Within r2SCAN-D4//ωB97X-D3(BJ), gaseous MoCl5(py) (name: pentachloro(pyridine)molybdenum) (remark: not checked against measurements) is found to have a VIE of 8.12 eV, an adiabatic ionisation energy of 8.10 eV, a vertical electron affinity of 3.15 eV, an EA_ad of 3.51 eV and a vertical detachment energy (VDE) of the anion of 3.55 eV.
gaseous SeCl(NiPr2) (name: chloro(diisopropylamido)selenium) was studied in ωB97M-V//ωB97X-D3(BJ) (remark: not checked against measurements), where its VIE equals 8.48 eV, its adiabatic electron affinity for forming the anion as weakly bound fragments equals 1.82 eV and its vertical electron detachment energy of the weakly bound anionic fragment complex equals 4.27 eV.
Within ωB97M-V//ωB97X-D3(BJ), gaseous Pt(CO)3(CNMe) (name: tricarbonyl(methyl isocyanide)platinum) (remark: not checked against measurements) is found to have a VIE of 8.22 eV, an adiabatic ionisation energy of 7.30 eV, an adiabatic electron affinity for forming the anion as weakly bound fragments of 0.77 eV and a vertical electron detachment energy of the weakly bound anionic fragment complex of 1.67 eV.
gaseous ZnCl(O2CH) (name: chloro(formato)zinc) was studied in r2SCAN-D4//ωB97X-D3(BJ) (remark: not checked against measurements; this method's vertical and adiabatic electronic energies are in an impossible order, so at least one is poor), where its VIE equals 10.57 eV and its adiabatic ionization energy (rearranged cation) equals 10.64 eV.
Within B2GP-PLYP-D3(BJ)//ωB97X-D3(BJ), gaseous GaCl2(NiPr2) (name: dichloro(diisopropylamido)gallium) is found to have a VIE of 8.43 eV.
Within r2SCAN-D4//ωB97X-D3(BJ), gaseous SbCl2(OSiMe3) (name: dichloro(trimethylsiloxo)antimony) (remark: not checked against measurements) is found to have a VIE of 9.45 eV, an adiabatic ionisation energy of 8.94 eV, an EA_ad of 1.64 eV and a vertical detachment energy (VDE) of the anion of 3.14 eV.
gaseous Ti(SiH3)(NMe2)3 (name: tris(dimethylamido)(silyl)titanium) was studied in PBE0-D3(BJ)//ωB97X-D3(BJ) (remark: not checked against measurements), where its VIE equals 7.72 eV, its adiabatic ionization energy (rearranged cation) equals 5.99 eV, its EA_ad equals 0.81 eV and its vertical detachment energy (VDE) of the anion equals 1.38 eV.
Within B2GP-PLYP-D3(BJ)//ωB97X-D3(BJ), gaseous MgCp(SiH3) (name: (cyclopentadienyl)(silyl)magnesium) (remark: not checked against measurements) is found to have a VIE of 8.84 eV, an adiabatic ionisation energy of 8.09 eV, an EA_ad of 0.12 eV and a vertical detachment energy (VDE) of the anion of 0.72 eV.
Within CCSD(T)//ωB97X-D3(BJ), gaseous NiCl2(OMe2) (name: dichloro(dimethyl ether)nickel) (remark: not checked against measurements) is found to have a VIE of 10.27 eV, a vertical electron affinity of 2.07 eV, an adiabatic electron affinity for forming the anion as weakly bound fragments of 2.32 eV and a vertical electron detachment energy of the weakly bound anionic fragment complex of 3.43 eV.
Within B2GP-PLYP-D3(BJ)//ωB97X-D3(BJ), gaseous MgCp(vinyl) (name: (cyclopentadienyl)(vinyl)magnesium) (remark: not checked against measurements) is found to have a VIE of 8.88 eV and an adiabatic ionisation energy of 8.18 eV.
Within CCSD(T)//ωB97X-D3(BJ), gaseous AlMe2(acac) (name: (acetylacetonato)dimethylaluminium) (remark: not checked against measurements) is found to have a VIE of 8.79 eV, an adiabatic ionisation energy of 8.10 eV and a vertical electron affinity of 0.29 eV.